DFT results

an N vacancy with added H near the interface of Al2SiO5 on GaN(0001), 1.5 Å into the GaN from interface 1, the Ga face, (0001), of GaN against Al2SiO5 by r²SCAN (remark: one site in one model; a metastable level in HSE06; the passivant doesn't stay bonded at the defect; the same calculation in HSE06 missed its lab check) -> transition level above valence band of GaN (+1/0) 1.05 eV
bond-breaking step N2O* → NO* + N* on chlorine-precovered molybdenum (110), 8.9 Cl nm⁻², lateral cell area: 1.12 nm² by rev-vdW-DF2 (remark: not checked against measurements; the layer rearranges into a higher form than its reference, and a lower one may exist; an adsorbed state may be short-lived) -> reaction energy (each species adsorbed separately) -1.56 eV